{"formula": "tetragonal BaGe₃Pt", "sg": "I4mm, tetragonal", "xc": "r²SCAN", "N(EF) [per eV per atom]": 0.31}
{"formula": "tetragonal BrCsI₂Mn", "sg": "I4cm, tetragonal", "xc": "r2SCAN+U+rVV10", "DOS effective mass md* of the conduction band [m0]": 0.48, "conduction band effective density of states Nc at 300 K [cm⁻³]": 8.4e+18, "E(next same-spin CB) − E(lowest CB) [eV]": 0.61, "effective mass (holes) [m0]": 1.1, "mdh* [m0]": 6.2, "Nv at 300 K [cm⁻³]": 3.8e+20}
{"formula": "tetragonal Co₂GeMn₄Si", "sg": "P-4m2, tetragonal", "xc": "r²SCAN", "site-projected magnetic moment of Co [μ_B]": 0.80}
{"formula": "tetragonal CuFePdPt", "sg": "I-4m2, tetragonal", "xc": "r²SCAN", "remark": "metallic, and in good metals electrons carry most of the heat", "Pugh's ratio B/G": 2.66, "longitudinal sound velocity [km/s]": 4.83, "transverse elastic wave velocity vt [km/s]": 2.42, "average sound speed v_avg [km/s]": 2.71, "Debye temperature [K]": 338, "κph,min [W m⁻¹ K⁻¹]": 0.94}
{"formula": "C14 Fe₂Zr", "xc": "r²SCAN", "real relative permittivity (n² − k²) at 633 nm": 1.1, "imaginary part of the dielectric function at 633 nm": 31}
{"formula": "orthorhombic chromium(III) nitride (CrN)", "sg": "Cmcm, orthorhombic", "xc": "r2SCAN with spin–orbit coupling", "orbital moment μL of Cr for b-axis magnetisation [μ_B]": -0.017, "orbital moment μL of Cr for spins parallel to the a axis [μ_B]": -0.017}
{"formula": "monoclinic Li₃P₂Ra", "sg": "C2/m, monoclinic", "xc": "r²SCAN", "E_above_hull [meV per atom]": 5, "cohesive energy (E_coh) [eV/atom]": 3.05, "ρ_calc [g/cm³]": 4.16, "heat of formation with spin-orbit effects included [eV/atom]": -0.894}
{"formula": "monoclinic Mg₂S₆SbTl₃", "sg": "C2/m, monoclinic", "xc": "r²SCAN", "volume [Å³ per atom]": 23}